DFT results

SrIr2Al2 (space group I4/mmm) by DFT (r2SCAN) => plasma frequency 4.41 eV, RMS Fermi velocity 5.62 ×10⁵ m/s, ρ·λ 15.7 ×10⁻¹⁶ Ω m², ωp,min 3.78 eV, ħω_p (max) 5.45 eV, resistivity × MFP along the best axis 10.5 ×10⁻¹⁶ Ω m²
Y-114 (space group Cmc21) by r2SCAN+U => average volume of barium atoms by Bader partitioning 24.9 Å^3, average volume of yttrium atoms by Bader partitioning 12.4 Å^3, average volume of cobalt atoms by Bader partitioning 10.6 Å^3, average volume of oxygen atoms by Bader partitioning 14.1 Å^3
Sr6Au2In (space group Immm) by DFT (r2SCAN) => calculated VBM–CBM gap 0.00 eV
Hg3GaBr (space group C2) by r2SCAN+rVV10 => n(Hg 5d) per atom summed over filled states 9.9, centre of gravity of the occupied Hg 5d states with respect to the Fermi energy -7.28 eV, n(Ga 4s) per atom summed over filled states 1.7, centre of gravity of the occupied Ga 4s states with respect to the Fermi energy -5.91 eV, n(Ga 4p) per atom summed over filled states 2.3, n(Br 4p) per atom summed over filled states 5.5
Ce2PoO6 (space group P-3m1) by r2SCAN shifted to the HSE06 gap => E_onset (direct absorption, α = 1/μm) 2.94 eV, calculated absorption onset energy minus bandgap 0.02 eV, E_onset (direct absorption, α = 10/μm) 3.14 eV, α_direct at λ = 589 nm 0.00 per μm, maximum theoretical PV efficiency for a 0.5-micrometer-thick absorber (direct absorption only) 5.3 %
CaSb3O(PO4)3 (space group P21/m) by DFT (r2SCAN) => E_f -2.08 eV per atom
Rh6IrPt (space group P4/mmm) by DFT (r2SCAN) => plasma frequency 7.74 eV, RMS Fermi velocity 5.27 ×10⁵ m/s, ρ·λ 4.65 ×10⁻¹⁶ Ω m², ωp,min 7.05 eV, ħω_p (max) 8.06 eV, resistivity × MFP along the best axis 4.32 ×10⁻¹⁶ Ω m²
K3NpO2F5 (space group I41/a) by DFT (r2SCAN) => convex hull distance ΔE_hull 0.0 meV/atom, cohesion energy 4.75 eV per atom, mass density 4.29 g/cm3, ΔEf with SOC -3.216 eV per atom